Simulation summary

When the recoil ejection of Br from the surface of initially bare Cu(111), then modified (added Br: 4.6 per nm²) (kick along the outward normal to the Br atom, which has 3 Br-Cu bonds to the surface and lies 0.01 Å below the highest atom, 0.66 nm² cell at 0 K, one trajectory after a recoil of 3.613 eV) is calculated with r2SCAN molecular dynamics, the potential energy change at 17.54 fs is 0.51 eV, the potential energy change at 38.74 fs is 1.33 eV, the potential energy change at 64.41 fs is 2.05 eV, the potential energy change at 90.59 fs is 2.51 eV and the potential energy change at 126.33 fs is 2.78 eV.

When the recoil ejection of Cl from the surface of initially clean TiN(100) surface with Cl added to a coverage of 1.4 × 10¹⁴ cm⁻² (outermost Cl coordinated to 1 Ti of the surface, one run after a 4.477 eV kick straight out along the normal, lateral cell area 0.71 nm², 0 K) is calculated with r2SCAN molecular dynamics (remark: the fragment may still share charge with the slab where its flight was stopped), the potential energy change at 10.5 fs is 0.59 eV, the potential energy change at 22.88 fs is 1.46 eV, the potential energy change at 37.06 fs is 2.13 eV, the potential energy change at 50.33 fs is 2.45 eV and the potential energy change at 67.17 fs is 2.60 eV.

We ran r2SCAN molecular dynamics on the recoil ejection of SiF from the surface of (111)-oriented Si slab with one Si-H bond per top atom, to which 0.9 HF per nm² is then added (one run with SiF recoiling as a unit at an initial 9.024 eV along the outward normal, bound to the surface by 3 Si–Si bonds, its Si starting 1.63 Å below the uppermost atom, 1.15 nm² supercell at 0 K) and found that its potential energy change at 121.26 fs is 7.81 eV.

We ran r2SCAN molecular dynamics on one impact of a neutral 15 eV He atom on bare W(100) surface (incident along the normal, on a line that passes 0.19 Å from W 1.5 Å below the top and 0.21 Å from W 4.7 Å below the top, slab at 0 K, depths below the host's highest atom, negative above it) (remark: one trajectory, not a mean) and found that its potential energy change at 0.5 fs is 0.11 eV, its potential energy change at 2.9 fs is 0.36 eV, its potential energy change at 5.4 fs is 0.97 eV, its potential energy change at 7.9 fs is 2.23 eV, its potential energy change at 10.6 fs is 4.06 eV and its potential energy change at 14.2 fs is 13.96 eV.

When one impact of a neutral 5 eV Ar atom on graphite(0001) (incident at 60° from the normal, on a line that passes 1.79 Å from C at the top and 1.37 Å from C at the top, slab at 0 K, depths below the host's highest atom, negative above it) is calculated with r2SCAN molecular dynamics (remark: the total energy wasn't well conserved; one trajectory, not a mean), the potential energy change at 72.8 fs is 0.97 eV, the potential energy change at 88.4 fs is 0.89 eV, the potential energy change at 119.6 fs is 0.66 eV, the potential energy change at 135.2 fs is 0.60 eV, the potential energy change at 150.7 fs is 0.64 eV and the potential energy change at 181.9 fs is 0.27 eV.

We ran r2SCAN molecular dynamics on one impact of a neutral 14.3 eV Xe atom on bare Pt(111) (incident at 45° from the normal, on a line that passes 1.31 Å from Pt at the top and 1.61 Å from Pt at the top, slab at 0 K, depths below the host's highest atom, negative above it) (remark: one trajectory, not a mean) and found that its potential energy change at 90.4 fs is 5.21 eV, its potential energy change at 94.1 fs is 5.57 eV, its potential energy change at 131.2 fs is 3.27 eV, its potential energy change at 188.6 fs is 3.77 eV, its potential energy change at 245.5 fs is 3.89 eV and its potential energy change at 283.6 fs is 3.30 eV.

We ran r2SCAN molecular dynamics on one impact of a neutral 35 eV Ar atom on fluorinated monoclinic HfO2(-111) surface with 18.3 F atoms per nm² (incident along the normal, aimed at a point 0.1 Å from the middle of the widest gap between the top atoms, on a line that passes 1.73 Å from F 1.0 Å above the top and 1.85 Å from F 0.3 Å above the top, slab at 0 K, depths below the host's highest atom, negative above it) (remark: one trajectory, not a mean) and found that its potential energy change at 1 fs is -0.03 eV, its potential energy change at 6 fs is -0.01 eV, its potential energy change at 11 fs is 0.39 eV, its potential energy change at 16.1 fs is 2.29 eV, its potential energy change at 21.5 fs is 10.09 eV and its potential energy change at 26.7 fs is 25.30 eV.

When one impact of a neutral 25 eV H atom on bare Mo(110) surface (incidence: normal, aim offset: 0.1 Å from the highest Mo, impact parameters: 0.10 Å (Mo, top) and 1.47 Å (Mo, 2.1 Å below top), slab: 0 K, depth origin: highest host atom (negative = above)) is calculated with r2SCAN molecular dynamics (remark: one trajectory, not a mean; leaves out the loss to the electrons, which may be larger), the potential energy change at 0.1 fs is -0.64 eV, the potential energy change at 1 fs is -1.81 eV, the potential energy change at 1.9 fs is -2.02 eV, the potential energy change at 2.8 fs is 11.09 eV, the potential energy change at 3.4 fs is 24.63 eV and the potential energy change at 4.3 fs is 1.00 eV.

When one impact of a neutral 5 eV H atom on amorphous SiO2 with 1.4 free OH per nm² (incident along the normal, on a line that passes 0.34 Å from O 0.6 Å below the top and 1.46 Å from Si 1.2 Å below the top, slab at 0 K, depths below the host's highest atom, negative above it) is calculated with r2SCAN molecular dynamics (remark: one trajectory, not a mean; a learned potential made the glass), the potential energy change at 0.3 fs is -0.02 eV, the potential energy change at 2.3 fs is 0.04 eV, the potential energy change at 4.4 fs is 0.48 eV, the potential energy change at 6.7 fs is 1.62 eV, the potential energy change at 8.2 fs is 3.77 eV and the potential energy change at 9.9 fs is 1.49 eV.

When one impact of a neutral 15 eV Ar atom on rearranged a-Si3N4 slab with NH2 and NH species (incident along the normal, aimed at a point 0.1 Å from the middle of the widest gap between the top atoms, on a line that passes 1.87 Å from H 2.1 Å below the top and 0.54 Å from N 3.1 Å below the top, slab at 0 K, depths below the host's highest atom, negative above it) is calculated with r2SCAN molecular dynamics (remark: the total energy wasn't well conserved; one trajectory, not a mean; a learned potential made the glass), the potential energy change at 1.3 fs is -0.04 eV, the potential energy change at 8.8 fs is 0.01 eV, the potential energy change at 16.3 fs is 0.58 eV, the potential energy change at 25.3 fs is 4.14 eV, the potential energy change at 29.8 fs is 6.13 eV and the potential energy change at 38.8 fs is 6.82 eV.

When the recoil ejection of GeCl from the surface of Cl/Si0.5Ge0.5(100)-(2×1) at a coverage of 1 Cl per dimer atom (kick along the outward normal to the group GeCl as a whole, which has 2 Ge-Ge and 1 Ge-Si bonds to the surface and whose Ge lies 2.05 Å below the highest atom, 1.22 nm² cell at 0 K, one trajectory after a recoil of 7.011 eV) is calculated with r2SCAN molecular dynamics, the potential energy change at 171.98 fs is 5.40 eV and the potential energy change at 215.7 fs is 5.48 eV.

We ran r2SCAN molecular dynamics on one impact of a neutral 25 eV Ar atom on monolayer of MoS2 (incident along the normal, on a line that passes 1.44 Å from S at the top and 1.89 Å from S at the top, slab at 0 K, depths below the host's highest atom, negative above it) (remark: one trajectory, not a mean) and found that its potential energy change at 1.2 fs is -0.02 eV, its potential energy change at 7.1 fs is 0.10 eV, its potential energy change at 13.1 fs is 0.97 eV, its potential energy change at 19.2 fs is 4.28 eV, its potential energy change at 26.3 fs is 10.26 eV and its potential energy change at 38.3 fs is 15.93 eV.